First-principles data

Calculations on a (11-20) thin film of manganese antimonide (around 8 angstroms thick, outermost manganese swapped out for nickel) with r²SCAN yield a net spin moment of 0.77 Bohr magnetons per atom. With PBEsol, we obtain for Li6Cl4IBr in Cmmm a transverse acoustic velocity v_T in polycrystalline form of 2.598 km s⁻¹ and an elastic Debye temperature θ_D of 322.4 K.